Calculated properties

r2SCAN meta-GGA predicts that amorphous Fe₀.₅₂Co₀.₂₁Nb₀.₁Si₀.₁₇ (remark: a learned potential made the glass) has a volumetric mass density of 7.493 g cm⁻³, a mean coordination number (MCN) of 12.5, a mean bond distance of 2.603 Å and an energy of formation ΔEf of -0.0649 eV/atom.
r2SCAN+rVV10 gives amorphous Sb₀.₁₇Te₀.₆₂Se₀.₂₁ (remark: a learned potential made the glass) a volumetric mass density of 5.582 g cm⁻³, an elastic modulus (E) of 19.1 GPa, a mean coordination number (MCN) of 2.40, a mean bond distance of 2.775 Å and an energy of formation ΔEf of 0.0184 eV/atom.
a learned potential gives amorphous Ge₀.₁₆As₀.₂₄Te₀.₆ a volumetric mass density of 5.243 g cm⁻³, a number density n of 29.74 atoms/nm³ and an average CN of 2.653.
r2SCAN+rVV10 predicts that amorphous Ag₀.₂₅Te₀.₆₆Se₀.₀₉ (remark: a learned potential made the glass) has a volumetric mass density of 6.638 g cm⁻³, an elastic modulus (E) of 29.9 GPa, a mean coordination number (MCN) of 3.83, a mean bond distance of 2.855 Å and an energy of formation ΔEf of 0.0429 eV/atom.
r2SCAN+rVV10 predicts that amorphous SiBOxNy (Si:B = 94:6, O:N = 84:16) (remark: a learned potential made the glass) has a volumetric mass density of 2.351 g cm⁻³, an elastic modulus (E) of 89.9 GPa, an average cation coordination of 3.94, a mean bond distance of 1.634 Å and an energy of formation ΔEf of -2.56 eV/atom.
r2SCAN meta-GGA predicts that amorphous Fe₀.₆₃W₀.₀₈B₀.₂₉ (remark: a learned potential made the glass) has a volumetric mass density of 8.597 g cm⁻³, a mean coordination number (MCN) of 12.0, a mean bond distance of 2.442 Å and an energy of formation ΔEf of 0.0397 eV/atom.
r2SCAN+rVV10 predicts that amorphous SiBOxNy (Si:B = 92:8, O:N = 41:59) (remark: a learned potential made the glass) has a volumetric mass density of 2.761 g cm⁻³, an elastic modulus (E) of 177 GPa, an average cation coordination of 3.89, a mean bond distance of 1.687 Å and an energy of formation ΔEf of -1.71 eV/atom.
r2SCAN+rVV10 gives amorphous Zr₀.₄₁Al₀.₂₈La₀.₂Nb₀.₁₁O₁.₈₁₅ (remark: a learned potential made the glass) a volumetric mass density of 5.071 g cm⁻³, an elastic modulus (E) of 114 GPa, an average cation coordination of 6.01, a mean bond distance of 2.148 Å and an energy of formation ΔEf of -3.48 eV/atom.